DFT results

zinc-blende beryllium selenide, +1% biaxial (001) strain at constant perpendicular cell length; LDA; static dielectric constant ε_0: 7.7
AlZn2CuS4 (I-42m, no. 121); r2SCAN; static dielectric constant ε_0: 8.3
PdKRbBr4 (Pmmm, no. 47), +2.25% shear deformation between [001] and [100]; PBEsol (remark: doubtful); static dielectric constant ε_0: 5.6
AgAlSe2 (silver aluminium selenide) (P3m1, no. 156); PBEsol (remark: doubtful); static dielectric constant ε_0: 20.7
CdP2 (cadmium diphosphide) (Pna21, no. 33), uniaxial strain ∥ [010]: -1.5%; PBEsol; static dielectric constant ε_0: 11.6
AlGaSrS4 (P4/nbm, no. 125); r2SCAN+D3(BJ)-ATM; static dielectric constant ε_0: 8.3
BiCaBaBr (R-3m, no. 166); PBEsol; static dielectric constant ε_0: 11.4
KI2 (R-3m); r2SCAN+D3(BJ)-ATM; static dielectric constant ε_0: 13.3
NbAg3S4 (I-43m, no. 217); PBEsol (remark: doubtful); static dielectric constant ε_0: 23.8
Rb2SCl6 (Fm-3m), -0.5% uniaxial strain along [111]; PBEsol; static dielectric constant ε_0: 8.4
LaSbO4 (C2/c); r2SCAN; static dielectric constant ε_0: 14.3
SrCsH2F (P4/mmm, no. 123); r2SCAN+D3(BJ); static dielectric constant ε_0: 13.8